Calculated properties

| Compound | Symmetry | Functional | Computed direct band gap [eV] |
|---|---|---|---|
| Ti3Sr2BaO9 | P-3m1 | PBEsol | 2.040 |